DFT results

PBEsol run on Ag4Cu(001) slab in C2/c, no. 15, 9.2 Å film finished: N(E) within ~0.2 eV of EF = 0.315 states/eV per atom
r²SCAN+D3(BJ) run on ordered W0.5Mo0.5S2 in Cm, no. 8, isolated sheet, 1 layer finished: average nearest-neighbor distance = 2.402 angstrom, vertical distance between the top and bottom atoms = 3.118 angstrom, lattice constant a = 3.172 angstrom, unit-cell edge length b = 5.496 angstrom